DFT results

crystal, space group, functional, result
LiGdTe2, R-3m, r2SCAN+rVV10, quadrupole coupling size (Gd) 11.7 MHz; highest NQR line (Gd) 5.89 MHz; field gradient Vzz (Te) -0.31 ×10²¹ V/m²; field gradient's asymmetry (Te) 0.06
orthorhombic TaCoNi2, #59, r2SCAN, quadrupole coupling size (Co) 25.1 MHz; highest NQR line (Co) 5.37 MHz; field gradient Vzz (Ni) -1.01 ×10²¹ V/m²; field gradient's asymmetry (Ni) 0.78; quadrupole coupling size (Ni) 3.97 MHz; highest NQR line (Ni) 2.17 MHz